Task: estimate the DFT (LDA) result for the Mn3Ga2Al2 (100) surface in C2/m (4.0 Å thick film).
Answer: N(E) within ~0.2 eV of E_F 0.993 states/eV per atom, near-E_F spin polarization -49.23 % and largest single-site spin moment (m_max) 3.680 μB

Q: What does DFT-HSE06 give for Ag3Hg2In3Te6Se2 in P1?
A: The directional harmonic mean hole mass ⟨1/m_h*⟩⁻¹ is 0.155 m₀ and the energy of mixing ΔE_mix (reference states: Ag3Hg2In3Te8 and Ag3Hg2In3Se8, both in space group P-4) is 8.894 meV per atom.

Q: What does MS0 give for DyAu2Al2 in P4/nmm?
A: The N(E) within ~0.2 eV of E_F is 1.322 states/eV per atom, the near-E_F spin polarization is -70.16 % and the largest single-site spin moment (m_max) is 4.409 μB.

Q: What does DFT-PBEsol give for Ba4Rh2AgAuN2 in I4/mmm?
A: The average volume per atom is 24.1 Å³ per atom.

Task: estimate the DFT-HSE06 result for the MgHg2SSe2 (110) surface in Cmc21 (12.6 Å thick film).
Answer: calculated band gap E_g 1.88 eV

Q: What does rMS-RPBEl give for a sheet of GeSeTe in P3m1 (1 layer) (remark: doubtful)?
A: The electron work function is 5.05 eV.

Q: What does DFT-PBEsol give for Sr5Si2Bi in I4/mcm (remark: doubtful: it relaxed to a cell whose proportions differ from the given one's by over 8%)?
A: The N(E) within ~0.4 eV of E_F is 0.361 states/eV per atom.

Q: What does BLYP give for Ni_In in rock-salt indium phosphide (1/16 substitution) (remark: doubtful: it includes the strain energy of another functional's geometry)?
A: The substitution energy is -0.16 eV.

Q: What does DFT-PBEsol give for Cu5Al2 in R-3m (remark: without LO-TO splitting)?
A: The highest phonon wavenumber at q = 0 (without LO–TO splitting) is 318 cm^-1.

Q: What does r2SCAN+rVV10 give for Ir_Sn in SnSb2Te4 in R-3m (1/4 substitution)?
A: The unit-cell edge length a is 4.321 Å, the c-axis length is 41.12 Å, the mean dopant-site bond length (CN = 6) is 2.730 Å and the per-atom volume change ΔV/V_0 is -2.830 %.

Task: estimate the DFT-r2SCAN result for neutral V_Cd in ordered Mg0.25Cd0.25Zn0.5O in P-42m (32-site supercell).
Answer: total spin moment m_s of the cell 2 μB and largest single-site spin moment (m_max) 0.332 μB

Q: What does DFT-PBEsol give for Ga3Al20InSb24 in P31m?
A: The calculated largest energy gap near the Fermi level is 0.483 eV and the calculated energy gap between occupied and unoccupied states is 0.483 eV.

Q: What does DFT-r2SCAN give for the MoNi2Si3 (11-20) surface in R3m (5.6 Å thick film)?
A: The mean nearest-neighbour (NN) spacing is 2.299 Å, the slab thickness d between the centres of the outermost atoms is 3.989 Å and the shortest nearest-neighbor distance is 2.241 Å.

Q: What does DFT-HSE06 give for the LiMoOsAl (110) surface in F-43m (8.5 Å thick film)?
A: The electron work function is 4.03 eV.

Q: What does r2SCAN+D3(BJ)-ATM give for the ScRhPtIn (100) surface in I-4m2 (12.8 Å thick film) (remark: doubtful: it includes the strain energy of another functional's geometry)?
A: The surface energy is 1.80 J/m².

Q: What does DFT-r2SCAN give for In_Sn (site 2 of 3) in ordered Sn0.3Ge0.1Si0.6 in R3m (1/12 substitution)?
A: The substitution energy is 0.22 eV.